hexagonal TaVH2Se4 in P-6m2, no. 187 by r²SCAN → calculated VBM–CBM gap 1.1 eV
tetragonal LiCrS2 in I41/amd, no. 141 by PBE → net magnetic moment μ 0.0 Bohr magnetons per atom